With r2SCAN meta-GGA, we obtain for diffusion of the interstitial C along the Σ3 (111)[1-10] symmetric tilt grain boundary in CsCl-type RuAl (remark: not checked against measurements) a defect formation energy at the boundary minus that of the same defect in bulk RuAl of 0.38 eV.